| crystal | symmetry | case | experiment | method | remark | result |
|---|---|---|---|---|---|---|
| BaCo₂Sn₂ | I4/mmm | - | - | r2SCAN | - | density of states within about 0.2 eV of the Fermi level 0.737 states/eV per atom; spin polarisation near the Fermi level -18.46 %; largest spin moment on one atom 0.850 μB |
| Mn₂FeSi | P4/mmm | - | - | r2SCAN | doubtful: it relaxed to a cell whose proportions differ from the given one's by over 8% | density of states within about 0.2 eV of the Fermi level 0.400 states/eV per atom; mean Fermi velocity 2.296 10⁵ m/s; spin polarisation near the Fermi level 5.49 %; largest spin moment on one atom 2.994 μB |
| Mn₃Pt | Pm3̄n | - | Mn3Pt (phase not stated): ordered moment 3 μB (for Mn, 77 K, atomically ordered) | LAK | - | density of states within about 0.2 eV of the Fermi level 0.667 states/eV per atom; spin polarisation near the Fermi level -57.77 %; largest spin moment on one atom 3.945 μB |
| WHf₂S₄Se₂ | P3m1 | - | - | rev-vdW-DF2 | - | density of states within about 0.2 eV of the Fermi level 0.218 states/eV per atom |
| LaLuSbBi | R3m | - | - | AM05 | - | density of states within about 0.2 eV of the Fermi level 0.164 states/eV per atom; mean Fermi velocity 5.854 10⁵ m/s |
| Hf₂NbSe₃Te₃ | P3m1 | ε_biax = +1% in the (0001) plane | - | MS-PBEl | - | density of states within about 0.2 eV of the Fermi level 0.431 states/eV per atom |
| BaYMn₄P₄ | P4/mmm | - | - | rMS-RPBEl | - | density of states within about 0.2 eV of the Fermi level 0.341 states/eV per atom; spin polarisation near the Fermi level -10.03 %; largest spin moment on one atom 1.875 μB |
| TiVIr₆ | P6̄m2 | - | - | r2SCAN+D3(BJ) | - | density of states within about 0.2 eV of the Fermi level 0.520 states/eV per atom |